Computed values

* hexagonal TiCo₃ in P6₃/mmc, (0001) surface, 10.3 Å film: r2SCAN+rVV10 (remark: doubtful: it includes the strain energy of another functional's geometry) surface energy per unit area 2.7 J/m²